First-principles data

Calculations on a (0 0 1)-oriented surface of MnP-type iridium monosilicide [Pnma] (6.3 Å thick) with DFT (PBEsol) yield a density of states within about 0.2 eV of the Fermi energy of 0.481 states/eV per atom.